TASK on r²SCAN geometries gives F-43m CdTe containing 2.3×10²⁰ cm⁻³ of Al_Cd defects (1.56% of Cd sites) (neutral dopants in a periodic supercell, lattice constants fixed at the undoped r2SCAN+rVV10 values, without SOC) (remark: not checked against measurements) a height of the Fermi level above the conduction band bottom for rigid-band doping of the pure crystal to the same free-electron density of 0.662 eV and a Fermi-level DOS of the undoped crystal in the rigid-band approximation (RBA) at the same electron density n of 7.6e+20 per eV per cm³.
HSE06-D3(BJ)//r²SCAN+rVV10 with a ωB97M-V cluster correction gives the reaction O-AlMe2* + H2O2 → O-AlMe(OOH)* + CH4 (co-reactant's ligand exchange; following O-H* + AlMe3 → O-AlMe2* + CH4; the grafted Al is bonded to one O and one OH of the surface) on α-cristobalite SiO2(101) with 4.9 single silanols per nm² (1.63 nm² cell) (remark: not checked against measurements) a binding energy of the reactant to the surface (negative if bound) of -0.77 eV, a reaction energy after byproduct desorption, relative to the separated reactants of -1.23 eV and a pre-desorption reaction energy E_rxn (vs. separated reactants) of -1.08 eV.
rev-vdW-DF2 gives the HN(CH3)2 adsorbate on a Sc/Si-terminated ScSi(010) slab (bulk axes c < a < b) a change in zero-point energy upon adsorption of 0.05 eV, a q_Bader(ads) of -0.09 e, a ΔWF on adsorption, 1.16 nm² per adsorbate of -0.45 eV and a highest harmonic wavenumber of the adsorbate of 3273 1/cm.
r²SCAN predicts that a Ga atom (bonded to 4 O; 2.64 Å from the defect) at interstitial H (charge -1; as a hydroxyl; nearest metals Ga at 2.4 Å, Ga at 2.6 Å, Zn at 2.7 Å, Ga at 3.0 Å and Ga at 3.2 Å) in amorphous gallium zinc oxide with an atomic Ga:Zn ratio of 5:1 (remark: such values missed their lab check; a learned potential made the glass; metals trap two of the electrons; includes a lasting rearrangement of the glass; the sign means little, as η is near 1) has a nuclear quadrupole coupling constant C_Q of ⁷¹Ga of -11.5 MHz and an electric field gradient asymmetry parameter of 0.98.